r2SCAN+rVV10 predicts that Be-Si codoped zincblende GaN with 25% and 25% of the cations replaced, respectively (σ = 0, single SQS configuration, Ga₂₄Be₁₂Si₁₂N₄₈) has an effective coordination number around Ga of 3.9, an average length of bonds to Ga of 1.925 angstrom, an effective coordination number around Si of 3.9, an average length of bonds to Si of 1.758 angstrom, an effective coordination number around Be of 3.7 and an average length of bonds to Be of 1.775 angstrom.